MgCdTe2 (space group P-4m2) by r²SCAN+rVV10 => elongation of the Wulff polyhedron 1, flatness of the equilibrium crystal shape 1.05, area fraction of the dominant facet family in the Wulff shape 61 %, Wulff-shape surface energy Σγ_hkl A<sub>hkl</sub>/ΣA_hkl 0.42 J/m2, energy of formation for a particle 5 nanometres in size -0.652 eV atom⁻¹, equilibrium crystal shape (ECS) sphericity Ψ 0.91
rock-salt zinc(II) oxide, Cl interstitial defect by r²SCAN, against HSE06's band edges => donor energy level below the bottom of the conduction band 0.78 eV, acceptor ionization energy 1.95 eV, distance of the deepest charge transition level from the closer band edge 0.78 eV
In<sub>2</sub>SnO<sub>5</sub> (space group Pnma) by HSE => ΔE<sub>f</sub> -1.6 eV atom⁻¹
BiSbTe<sub>3</sub> (space group P2/m), Nb at the Bi position by the study of a defect in HSE06 (with r²SCAN+rVV10's lattice and size correction) => E<sub>C</sub> − E<sub>D</sub> (HSE06) 0.39 eV, defect acceptor ionization energy E<sub>A</sub> − E<sub>V</sub> calculated with HSE06 0.53 eV, ionisation energy of the defect's deepest level with respect to the nearer band edge (HSE06) 0.25 eV